HSE run on rhombohedral Sc4PdCu2Ga(10-10) surface (R-3m), 4.0 Å film finished: electronic DOS in a window of about ±0.2 eV centered on the Fermi energy = 0.703 states/eV per atom
GGA-PBEsol run on TiNb (P4/nmm), (001) surface, 6.4 Å film finished: electronic DOS in a window of about ±0.2 eV centered on the Fermi energy = 1.175 states/eV per atom
HISS run on CaYPt4Sn2 (P-6m2), (11-20) surface, 4.5 Å film (remark: doubtful) finished: electronic DOS in a window of about ±0.2 eV centered on the Fermi energy = 0.467 states/eV per atom
r2SCAN+SOC run on cubic RhIn2(110) surface (Fm-3m), 11.1 Å film finished: electronic DOS in a window of about ±0.2 eV centered on the Fermi energy = 0.494 states/eV per atom
GGA-PBEsol run on Ti2PtSi2 (P4/mbm), (100) surface, 15.4 Å film finished: electronic DOS in a window of about ±0.2 eV centered on the Fermi energy = 0.717 states/eV per atom
optPBE-vdW run on IrNi4 (I4/m), (100) surface, 8.4 Å film finished: electronic DOS in a window of about ±0.2 eV centered on the Fermi energy = 1.698 states/eV per atom, spin polarisation near the Fermi level = -21.12 %, maximum local spin moment = 0.653 Bohr magnetons
rev-vdW-DF2 run on C40 VSi2 (P6222) finished: electronic DOS in a window of about ±0.2 eV centered on the Fermi energy = 0.581 states/eV per atom
GGA-PBEsol run on ZrNb2WN4 (P3m1) finished: electronic DOS in a window of about ±0.2 eV centered on the Fermi energy = 0.402 states/eV per atom, isotropic shear modulus μ (Hill approximation) = 172.9 GPa, VRH-averaged elastic modulus E = 441.1 GPa, C11 = 571.7 GPa, C12 = 223.1 GPa, C13 = 200.0 GPa
r²SCAN run on hexagonal Nb2WCN2(11-20) surface (P-6m2), 5.9 Å film finished: electronic DOS in a window of about ±0.2 eV centered on the Fermi energy = 0.499 states/eV per atom
HSE run on orthorhombic V3PN(110) surface (Cmcm), 5.9 Å film finished: electronic DOS in a window of about ±0.2 eV centered on the Fermi energy = 0.496 states/eV per atom
HSE run on monoclinic Ba4Ag2O(010) surface (P21/m), 11.7 Å film finished: electronic DOS in a window of about ±0.2 eV centered on the Fermi energy = 0.592 states/eV per atom
r2SCAN+SOC run on La2Pd6Al (P-3m1) finished: electronic DOS in a window of about ±0.2 eV centered on the Fermi energy = 0.280 states/eV per atom
GGA-PBEsol run on AgZn4 (I4/m), (110) surface, 8.7 Å film (remark: doubtful) finished: electronic DOS in a window of about ±0.2 eV centered on the Fermi energy = 0.275 states/eV per atom
DFT-LDA run on Y3PtAl3Ge2 (P-62m), (10-10) surface, 18.0 Å film finished: electronic DOS in a window of about ±0.2 eV centered on the Fermi energy = 0.368 states/eV per atom
DFT-LDA run on hexagonal WNi3(0001) surface (P63/mmc), 8.4 Å film finished: electronic DOS in a window of about ±0.2 eV centered on the Fermi energy = 0.795 states/eV per atom
HSE run on monoclinic LaN2(010) surface (C2/c), 8.2 Å film finished: electronic DOS in a window of about ±0.2 eV centered on the Fermi energy = 0.323 states/eV per atom
r²SCAN run on orthorhombic Ba3Sr2Pt (Immm) finished: electronic DOS in a window of about ±0.2 eV centered on the Fermi energy = 0.964 states/eV per atom
PBEsol+SOC run on tetragonal CoPtCu2(100) surface (I4/mmm), 3.6 Å film finished: electronic DOS in a window of about ±0.2 eV centered on the Fermi energy = 1.417 states/eV per atom, maximum local spin moment = 1.986 Bohr magnetons, maximum absolute site-resolved orbital moment m_orb = 0.126 Bohr magnetons
BEEF-vdW run on Pd2P (Fm-3m), (111) surface, 19.6 Å film finished: electronic DOS in a window of about ±0.2 eV centered on the Fermi energy = 0.657 states/eV per atom
HLE17 run on ZrTaC2 (P4/nmm), (101) surface, 9.1 Å film finished: electronic DOS in a window of about ±0.2 eV centered on the Fermi energy = 0.270 states/eV per atom
HISS run on trigonal Fe5Sn(10-10) surface (P-3m1), 3.5 Å film finished: electronic DOS in a window of about ±0.2 eV centered on the Fermi energy = 0.233 states/eV per atom, maximum local spin moment = 3.320 Bohr magnetons
BLYP run on trigonal RhCu2(0001) surface (P-3m1), 12.5 Å film finished: electronic DOS in a window of about ±0.2 eV centered on the Fermi energy = 0.887 states/eV per atom
DFT-LDA run on Ag4Cu, (001) film, about 11 Å thick ({103} on the underlying tetragonal axes) finished: electronic DOS in a window of about ±0.2 eV centered on the Fermi energy = 0.299 states/eV per atom
r²SCAN run on SrRhAs (P213), (001) surface, 9.7 Å film finished: electronic DOS in a window of about ±0.2 eV centered on the Fermi energy = 0.462 states/eV per atom